First-principles data

compound  space group  theory  result
KCuMgS₂  P2/c  DFT-r2SCAN  effective mass mn* for electrons 8° away from [101] 0.47 mₑ; effective mass mn* for electrons 14° away from [10−1] 0.83 mₑ; electron m* (∥ b) 0.98 mₑ
CsLaCdBr₆  P-31c  r2SCAN+rVV10  ab-plane effective electron mass 0.85 mₑ; effective electron mass in the c direction 4.8 mₑ
Li₂Tl(CO₃)(PO₄)  P2₁/m  DFT-r2SCAN  electron m* (∥ b) 0.59 mₑ; effective mass of electrons at an angle of 5° to the normal of the (100) plane 0.82 mₑ; effective mass of electrons at an angle of 5° to the crystallographic c axis 1.2 mₑ
YAlSe₃  Pm  r2SCAN+rVV10  electron m* (∥ b) 0.29 mₑ; effective mass mn* for electrons 3° away from [101] 0.46 mₑ; effective mass mn* for electrons 14° away from [10−1] 3.0 mₑ
RbScHBP₂O₉  P-1  DFT-r2SCAN  effective mass mn* for electrons 5° away from [1−10] 20 mₑ; effective mass of electrons at an angle of 7° to the crystallographic c axis 32 mₑ
AuAlSe₂  Ibam  r2SCAN+rVV10  electron m* (∥ b) 0.27 mₑ; electron m* (∥ a) 0.30 mₑ; effective electron mass in the c direction 0.42 mₑ
Fr₂VSe₂S  C2/m  r2SCAN+rVV10  conduction-band effective mass at 18° from the normal to the (001) plane 3.4 mₑ; me* at 18° from a 7.1 mₑ; electron m* (∥ b) 14 mₑ
BiAuO₂  R-3m  DFT-r2SCAN  ab-plane effective electron mass 0.47 mₑ; effective electron mass in the c direction 0.44 mₑ
Ca₂ZnP₂  Cmc2₁  DFT-r2SCAN  electron m* (∥ a) 0.17 mₑ; effective electron mass in the c direction 0.93 mₑ; electron m* (∥ b) 1.2 mₑ
NaAg2AlF8  C2/m  DFT-r2SCAN  effective electron mass m*e (∥ [101]) 7.8 mₑ; electron m* (∥ b) 25 mₑ
FrLuMnSe₃  Cmcm  r2SCAN+rVV10  effective electron mass in the c direction 1.2 mₑ; electron m* (∥ a) 1.9 mₑ; electron m* (∥ b) 32 mₑ
CoPaTe₂  R3m  r2SCAN+rVV10  ab-plane effective electron mass 4.3 mₑ; effective electron mass in the c direction 2.5 mₑ
C₁₅H₂₂AlNO  P-1  r2SCAN+rVV10  conduction-band effective mass at 7° from the normal to the (001) plane 1.5 mₑ; effective mass of electrons at an angle of 4° to the normal of the (100) plane 2.1 mₑ; electron effective mass me* (2° off the b-axis) 16 mₑ
scandium orthoarsenate (ScAsO₄)  Cmcm  DFT-r2SCAN  electron m* (∥ a) 0.62 mₑ; effective electron mass in the c direction 1.0 mₑ; electron m* (∥ b) 1.1 mₑ
Li3Mg5GeSb3  R3m  DFT-r2SCAN  ab-plane effective electron mass 0.25 mₑ; effective electron mass in the c direction 0.52 mₑ
CuMoTeO₆  P2₁2₁2  r2SCAN+rVV10  electron m* (∥ a) 2.9 mₑ; effective electron mass in the c direction 9.2 mₑ; electron m* (∥ b) 12 mₑ
SrAg₂TiF₈  P2/m  DFT-r2SCAN  electron effective mass m* parallel to the reciprocal axis a* 4.0 mₑ; effective electron mass in the c direction 7.5 mₑ; electron m* (∥ b) 16 mₑ
pentasodium aluminate (Na₅AlO₄)  Pmmn  DFT-r2SCAN  electron m* (∥ b) 0.41 mₑ; electron m* (∥ a) 0.44 mₑ; effective electron mass in the c direction 0.44 mₑ
CsRbHfO3  Cmcm  DFT-r2SCAN  electron m* (∥ b) 0.38 mₑ; electron m* (∥ a) 0.46 mₑ; effective electron mass in the c direction 0.49 mₑ
Fr2PdSe2  Immm  r2SCAN+rVV10  electron m* (∥ b) 0.89 mₑ; electron m* (∥ a) 0.90 mₑ; effective electron mass in the c direction 3.1 mₑ
Na₃SmEr₂Te₆  C2/m  r2SCAN+rVV10  electron m* (∥ a) 0.39 mₑ; electron m* (∥ b) 0.40 mₑ; out-of-plane (⊥ ab) electron effective mass m* 0.62 mₑ
Cs₂CdP₂O₇  Pnma  DFT-r2SCAN  electron m* (∥ b) 0.46 mₑ; effective electron mass in the c direction 0.49 mₑ; electron m* (∥ a) 0.74 mₑ
K₃IrO₅  P3₁21  DFT-r2SCAN  ab-plane effective electron mass 7.7 mₑ
CaMgMnO₄F  C2/c  r2SCAN+U  electron m* (∥ b) 1.8 mₑ; me* at 10° from a 3.5 mₑ; conduction-band effective mass at 10° from the normal to the (001) plane 8.8 mₑ